DFT results

At the r²SCAN on HSE06 geometries level, a nearest-neighbor S_C–B_C pair in diamond (C) (charge 0, spin 1/2, about Cs symmetry, nucleus: C with 3 C at 1.52 to 1.54 Å and 1 B at 1.55 Å, 2.53 Å from the atom with the most spin) (remark: in a test radical the isotropic part was over 25% off the all-electron value) shows a carbon-13 contact hyperfine coupling of 22.8 MHz and a dipolar part of the ¹³C hyperfine interaction, (A∥ − A_iso)/2 of 1.52 MHz. At the PBEsol on HSE06 geometries level, Au on Si's site in 3C-SiC (F-43m) (3C polytype, charge -1, spin 1, about C3v symmetry, nucleus: C with 3 Si at 1.83 to 1.85 Å and 1 Au at 2.14 Å, 2.14 Å from the atom with the most spin, mean of 3 alike) (remark: the ground state is unsure) shows a carbon-13 contact hyperfine coupling of 10.4 MHz, a dipolar part of the ¹³C hyperfine interaction, (A∥ − A_iso)/2 of 11.7 MHz and a net unpaired spin inside the atomic Voronoi polyhedron of 0.275 electrons.